Within LAK on r²SCAN geometries, an O atom (bonded to 3 In; 3.74 Å from the defect) at interstitial H (charge +1; as a hydroxyl; nearest metals Zn at 2.3 Å, Ga at 2.4 Å, In at 2.6 Å, Ga at 3.0 Å and In at 3.0 Å) in amorphous In-Ga-Zn oxide (In:Ga:Zn = 3:2:1) (remark: such values missed their lab check; a learned potential made the glass) is found to have a ¹⁷O NMR quadrupolar coupling parameter C_Q of 5.64 MHz.

Within r2SCAN, an O atom (bonded to 3 In and 1 Zn; 2.98 Å from the defect) at an O vacancy holding two H (charge 0; as two H on metals; the missing O was bonded to 3 In; nearest metals In at 2.0 Å, In at 2.1 Å, In at 2.2 Å, In at 3.3 Å and Zn at 3.3 Å) in amorphous In-Zn oxide (In:Zn = 5:1) (remark: such values missed their lab check; a learned potential made the glass) is found to have a ¹⁷O NMR quadrupolar coupling parameter C_Q of -2.06 MHz and an electric-field-gradient (EFG) asymmetry η of 0.76.